optB88-vdW//rev-vdW-DF2 run on MoF5 adsorbed on Si-terminated tetragonal MoSi2(112) precovered with 3.2 N(CH3)2 per nm², 1.24 nm² cell (remark: the same calculation in rev-vdW-DF2 missed its lab check on clean surfaces; an adsorbed state may be short-lived; it may split as it lands) finished: adsorption energy E_ads (negative = bound) = -2.91 eV, coverage-induced change in adsorption energy from the clean surface (positive if weaker) = -0.04 eV
r²SCAN+rVV10 run on CF2 adsorbed on hydroxylated α-Al2O3(1-102), with 4.1 terminal OH and 4.1 bridging OH per nm², molecularly adsorbed at 0.82 per nm² (remark: not checked against measurements; at best metastable, as a reacted form is lower in r2SCAN+rVV10) finished: adsorption energy (negative if bound) = -1.76 eV
RPBE//rev-vdW-DF2 run on O2 on Al/Cu-terminated θ-CuAl2(101) (remark: the same calculation in rev-vdW-DF2 missed its lab check; some starts fell apart, so it may be short-lived) finished: adsorption energy E_ads (negative = bound) = -2.34 eV, formation energy referenced to gas-phase H2O and H2 = 2.39 eV
optB88-vdW//rev-vdW-DF2 run on 1,5-COD adsorbate on Rh(100), cod: 1,5-cyclooctadiene (remark: the same calculation in rev-vdW-DF2 missed its lab check) finished: adsorption energy E_ads (negative = bound) = -2.28 eV, formation energy referenced to gas-phase CH4 and H2 = 5.84 eV
rev-vdW-DF2 run on Ir(C2H4)2(acac)* on Ir(111) with 5.0 pre-adsorbed C2H5* per nm², 1.61 nm² cell, acac: acetylacetonate (remark: this method missed its lab check on clean surfaces) finished: adsorption energy E_ads (negative = bound) = -0.78 eV
rev-vdW-DF2 run on Ru(Me-amd)2(CO)2 adsorbed on Ru(0001) precovered with 15.7 Zn per nm², 1.59 nm² cell, Me-amd: N,N'-dimethylacetamidinate (remark: this method missed its lab check on clean surfaces) finished: adsorption energy E_ads (negative = bound) = -0.59 eV
optB88-vdW//rev-vdW-DF2 run on CH2CHNCH2(ads) on NiAl(100) with Al termination (remark: the same calculation in rev-vdW-DF2 missed its lab check) finished: adsorption energy E_ads (negative = bound) = -3.45 eV, formation energy relative to CH4(g), NH3(g) and H2(g) = 1.48 eV
r²SCAN+rVV10//rev-vdW-DF2 run on RhF6 adsorbed on (110)-oriented, Al/Rh-terminated RhAl after prior adsorption of 5.9 CH3 per nm², A = 1.01 nm² (remark: the same calculation in rev-vdW-DF2 missed its lab check on clean surfaces; a pose with a barely broken bond is lower; an adsorbed state may be short-lived; it may split as it lands) finished: adsorption energy E_ads (negative = bound) = -7.73 eV
RPBE//rev-vdW-DF2 run on AlH(CH3)2 adsorbed on Al-terminated Al3Ta(110) precovered with 17.9 Ta per nm², 1.4 nm² cell (remark: the same calculation in rev-vdW-DF2 missed its lab check on clean surfaces; it may split as it lands) finished: adsorption energy E_ads (negative = bound) = -2.58 eV, coverage-induced change in adsorption energy from the clean surface (positive if weaker) = -1.56 eV
vdW-DF2 run on NO adsorbate on the clean (111) surface of palladium, molecularly adsorbed at 0.95 per nm² (remark: the same calculation in r2SCAN+rVV10 missed its lab check) finished: adsorption energy (negative if bound) = -1.88 eV
rev-vdW-DF2 run on CH3CH2OH adsorbed on the Mo(110) surface at an ethylbenzene precoverage of 1.7 nm⁻², 1.75 nm² cell, PhEt: ethylbenzene (remark: this method missed its lab check on clean surfaces; the search may have missed a lower arrangement of the layer) finished: adsorption energy E_ads (negative = bound) = -0.73 eV
r²SCAN+rVV10//rev-vdW-DF2 run on TaCl5 adsorbed on Si-terminated TaSi2(10-12) precovered with 6.5 I per nm², 1.53 nm² cell (remark: the same calculation in rev-vdW-DF2 missed its lab check on clean surfaces; the surface itself rearranges; an adsorbed state may be short-lived; the search may have missed a lower arrangement of the layer) finished: adsorption energy E_ads (negative = bound) = -0.59 eV